DFT results

| Formula | Space group | Case | Functional | Remark | Result |
|---|---|---|---|---|---|
| rearranged NH2- and NH-terminated amorphous Si3N4 surface at an adsorbed HCl coverage of 0.9 nm⁻² | - | 1.16 nm² surface cell | rev-vdW-DF2//r2SCAN+rVV10 | a rebuilt layer, which a real surface needn't reach; one patch of a glass that a learned potential made; the starting surface has a lower form | vacuum level shift relative to the unmodified surface, referenced to the electrostatic potential deep in the slab -0.10 eV |
| zircon-type ZrSiO4 | - | V_Zr-P_Si pair, charge 0, spin 1/2, about C1 symmetry, nucleus: P with 4 O at 1.50 to 1.57 Å, part of the defect, 3.28 Å from the atom with the most spin | DD-PBE0 on HSE06 geometries | this charge is never the stable one | Voronoi atomic spin population ρ 0.000 electrons |
| (001)-oriented SnF4 surface | - | top Sn atom (originally bonded to 6 F) carrying 4 NMe2 (the surface has 4 F fewer), 1.65 nm² surface cell | r2SCAN+rVV10 | a state may be metastable | q_Bader(Sn) 2.12 e; Q_Bader(ligands, total) -1.40 e; displacement of the Sn atom away from the surface 2.42 Å; shortest bond distance from the Sn atom to the surface 2.25 Å; number of surface atoms still bonded to the Sn atom 1 |
| bare W(110) | - | Cu atom (in C5H7CuO2; bonded to 2 O, and to 2 W of the surface) of the adsorbed product of the step Cu(acac)2 → Cu(acac)* + acac*, coverage 0.88 per nm² | RPBE ΔSCF on r2SCAN+rVV10 geometries | not checked against measurements; the product may have lower forms; less sure for a transition metal in a compound | core-level Cu 2p3/2 binding-energy shift (relative to Cu bonded to 2 O and 2 C in gaseous Cu(hfac)(vtms), after adding the adsorbate-free surface's work function) -2.39 eV |
| Hf(N(CH3)2)(NH3)Cp adsorbed on Hf/N-terminated HfN(100) | - | - | optB88-vdW//rev-vdW-DF2 | the same calculation in rev-vdW-DF2 missed its lab check | formation energy relative to Hf(s), CH4(g), NH3(g) and H2(g) 4.17 eV |
| precursor complex in the gas-phase ligand metathesis of TaH3Br2 with BH3 giving TaH4Br and BH2Br | - | spin singlet | r2SCAN-D4//ωB97X-D3(BJ) | not checked against measurements | H_rel (298 K, separated reactants as zero) -219.1 kJ/mol |
| zinc-blende gallium monophosphide | F-43m | point defect H_i, charge +1, C3v symmetry, local vibrational mode: the highest of 4, mainly a stretch of P-H | r²SCAN | rough, as the stretch pulls hard on its neighbours | H→D isotope shift of the defect's harmonic vibrational frequency -676.8 cm-1; ratio of harmonic wavenumbers before and after replacing the H atom in the defect with deuterium 1.397 |
| the gas-phase dissociation RhCp(vtms)(CO)⁺ → Rh(vtms)(CO) + Cp⁺ | - | vtms: vinyltrimethylsilane | ωB97M-V//ωB97X-D3(BJ) | not checked against measurements | dissociation energy at 0 K 5.00 eV |
| wurtzite GaN | P63mc | P on N's site next to P on N's site, charge +1, spin 1/2, about Cs symmetry, nucleus: Ga with 4 N at 1.94 to 1.96 Å, 3.3 Å from the atom with the most spin, mean of 2 alike | r2SCAN on HSE06 geometries | this charge is never the stable one | ⁶⁹Ga quadrupolar coupling constant CQ 5.00 MHz; Voronoi atomic spin population ρ 0.001 electrons |
| hydroxylated (0001) surface of α-Al2O3 at a bridging OH coverage of 15.3 nm⁻² | - | band of the antisymmetric C-H stretch of CH3 bonded to Si (4 modes per cell) at the reacting site before the step O-H* + O-SiMe2(NMe2)* → (O)2SiMe2* + HNMe2 (earlier: SiMe2(NMe2)2 binds at O-H and loses NMe2 as HNMe2), cell area 1.4 nm² | r2SCAN+rVV10 | such values missed their lab check in r2SCAN+rVV10 | intensity-weighted mean harmonic frequency 3083 cm-1; Morse-corrected vibrational frequency 2955 cm-1; harmonic wavenumber ν̃ of the deuterated analogue (D instead of H) 2280 cm-1 |
| bare m-HfO2(001) surface | - | O atom (in C5HF6O2; bonded to C, and to Hf of the surface) of reacted hexafluoroacetylacetone (enol) (split into C5HF6O2 (on Hf and O) and H (on O)), adsorbed at a surface density of 0.95 × 10¹⁴ per cm² | HSE06 ΔSCF on r2SCAN+rVV10 geometries | its lab check passed, but had no case like this; the surface is metastable, as it has a lower form; other products may be lower | O 1s BE (vs. E_vac of the adsorbate-free surface, one-point calibration to experiment) 536.93 eV; O 1s CLS relative to the substrate component 0.89 eV |
| 4H-carborundum | - | P_Si-Ga_Si pair, 4H polytype, charge state 0, first Si site: 4 C neighbours at 1.89–1.90 Å, second Si site: 4 C neighbours at 1.88–1.89 Å | r²SCAN | - | average Bader charge of 3 Si atoms 4.1 Å from the defect center 2.77 e; q_Bader(Si) for one atom 4.5 Å from the defect center 2.78 e |
| Ag/wurtzite ZnO(10-10) (single adatom, bare surface) | - | - | transition-state theory on PBEsol with r2SCAN+rVV10's prefactor | the same calculation in r2SCAN+rVV10 missed its lab check on barriers | per-path rate constant for hopping in the direction with the second-lowest barrier at 25 °C 3e+06 s⁻¹; per-path rate constant for hopping in the direction with the second-lowest barrier at 100 °C 4.2e+07 s⁻¹; per-path rate constant for hopping in the direction with the second-lowest barrier at 250 °C 8.5e+08 s⁻¹; per-path rate constant for hopping in the direction with the second-lowest barrier at 400 °C 4.5e+09 s⁻¹ |
| HfZrO4 | Pc | Sr on Hf's site next to Y on Hf's site, polar orthorhombic phase, Hf and Zr in alternate (001) planes, charge 0, spin 1/2, about C1 symmetry, nucleus: Sr with 8 O at 2.34 to 2.86 Å, part of the defect, 2.45 Å from the atom with the most spin | DD-PBE0 on HSE06 geometries | a lower, rearranged state exists | nuclear quadrupole coupling constant of ⁸⁷Sr -85.0 MHz; Voronoi atomic spin population ρ 0.000 electrons |
| (101) surface of α-cristobalite SiO2 with a single-silanol density of 4.9 nm⁻² | - | Cl atom (in Cl2H2O2W; bonded to W) of the adsorbed product of the step O-WCl3(OH)* + H2O → O-WCl2(OH)2* + HCl (earlier: WCl5 binds at O-H and loses Cl as HCl, then H2O replaces the grafted group's Cl with OH, releasing HCl), adsorbed at a surface density of 0.61 × 10¹⁴ per cm² | r2SCAN ΔSCF on r2SCAN+rVV10 geometries | not checked against measurements; the product may have lower forms | Cl 2p3/2 binding energy shift relative to Cl bonded to H in gas-phase HCl -2.56 eV; initial-state contribution to the Cl 2p3/2 core-level shift relative to Cl bonded to H in gas-phase HCl -0.29 eV; final-state component ΔE_final of the Cl 2p3/2 shift from Cl bonded to H in HCl gas -2.27 eV |
| a shorted capacitor of tetragonal (P4mm) BaTiO3 (001) between Pt(001) electrodes | - | 17 cation planes thick, ending in TiO2, fcc Pt strained to fit the film, abrupt single-domain model, with Al in place of all the outermost cations at its top interface, polarized toward the top interface, planes counted from the interface that the polarization points away from | r2SCAN+rVV10 | not checked against measurements | average Bader charge of the cations in cation plane 13 2.29 e; average Bader charge of the cations in cation plane 14 1.56 e; average Bader charge of the cations in cation plane 15 2.30 e; average Bader charge of the cations in cation plane 16 1.56 e; average Bader charge of the cations in cation plane 17 2.49 e |
| gold (Au) | Fm-3m | Ta–vacancy pair moving on the Au sublattice, path: the lowest for long-range travel | RPBE | the same calculation in PBEsol missed its lab check | pressure derivative of the migration barrier, dE_m/dP 4.8 Å^3; biaxial strain sensitivity of the activation energy for migration, (111) plane, tension positive, signed minimum over orientations -40 meV/%; dE_m/dε for in-plane biaxial strain, (111) plane (ε > 0 in tension, max. over orientations) -2 meV/%; lower limit over orientations of the slope of hopping barrier versus tensile strain, uniaxial loading along [100] -71 meV/%; maximum strain derivative of the migration barrier over orientations, uniaxial stress along [100] (tensile strain positive) 31 meV/% |
| W-terminated WC(0001) slab, bare | - | etch step CF4(g) → CF3 (on 3 W) + F (on 1 W) (CF4 breaking its C-F bond), 0.88 nm² surface cell | r2SCAN+rVV10 | not checked against measurements | activation energy Ea, referenced to the adsorbed state 1.45 eV; ETS − E_separated reactants 1.22 eV; reverse barrier 2.57 eV; max_(i<j) (Ej − Ei) along the reaction path 1.45 eV |
| Sc-terminated ScSi(010) with subsurface interstitial O | - | axis convention c < a < b, Γ_O = 1.7 nm⁻², preferred site between 2.15 and 4.3 Å deep | BEEF-vdW on rescaled rev-vdW-DF2 geometries | the same calculation in rev-vdW-DF2 missed its lab check on pure metals; run without spin, though it may be magnetic | absorption energy (μ_O = E(H2O) − E(H2), gas-phase references, exothermic negative) -1.09 eV; E_rel with respect to O_ads 0.32 eV |
| (0001)-oriented LaF3 surface | - | top La atom (originally bonded to 9 F) carrying 1 CF3COO (the surface has 1 F fewer), 1.33 nm² surface cell | r2SCAN+rVV10 | - | q_Bader(La) 2.39 e; Q_Bader(ligands, total) -0.81 e; displacement of the La atom away from the surface 0.07 Å; shortest bond distance from the La atom to the surface 2.39 Å; number of surface atoms still bonded to the La atom 9 |
| bond scission in SiF4* giving SiF3* + F* on Si-terminated tetragonal WSi2(112) after adsorption of an additional 14.5 Si atoms nm⁻² | - | surface cell area 1.24 nm² | harmonic transition-state theory on rev-vdW-DF2 | this method missed its lab check on clean surfaces' barriers; an adsorbed state may be short-lived; the barrier may be far too high, as the path may not begin at the reactant's lowest pose; the search may have missed a lower arrangement of the layer; DFT didn't follow the whole path | log10 kf(200 °C) in s⁻¹ 4.2; log10 kf(300 °C) in s⁻¹ 5.5; log10 kf(400 °C) in s⁻¹ 6.4 |
| InGaZnO4 in a low-density amorphous state at 4.75 g/cm³ | - | O atom (neighbours Ga at 1.86 Å (which has 4 O), In at 2.11 Å (5 O), In at 2.11 Å (5 O); 2.7 Å from the defect) at an O vacancy holding two H (charge 0; as two H on metals; the missing O was bonded to 2 In, 1 Ga and 1 Zn; nearest metals In at 2.0 Å, Ga at 2.3 Å, Zn at 2.6 Å, In at 2.6 Å and Zn at 3.5 Å) | HSE06 on r2SCAN geometries | such values missed their lab check; a learned potential made the glass; includes a lasting rearrangement of the glass | ¹⁷O C_Q 5.63 MHz; electric-field-gradient (EFG) asymmetry η 0.56 |
| vitreous Sc2O3 | - | reaction Sc-O + HF → Sc-F + H-O of one molecule with one Sc-O bond, minimum from a search over such bonds | r2SCAN+rVV10 | this method missed its lab check on reaction energies; a learned potential made the glass; the search is unsure in glasses with a metal; the attacked bond doesn't fully break | ΔEr with respect to the isolated gas molecule and the empty glass host (exothermic if < 0) -1.97 eV |
| non-crystalline SiCN hydrogenated to 21 at.% H (cell formula Si46N32C26H28) | - | reaction Si-H + HCl → Si-Cl + H2 of one molecule with one Si-H bond, at one 1.49 Å bond picked as typical, with the attacked Si bonded to 1 H, 1 N and 2 C, and the leaving H to 1 Si, at the transition state | r2SCAN+rVV10 | the glass is a bond-switching model; other bonds change too | net Bader charge of the silicon atom under attack 2.73 e; Bader charge on the leaving H atom -0.28 e; AIM charge on the chlorine atom from the reactant molecule -0.67 e; net Bader charge on the transferring H 0.14 e |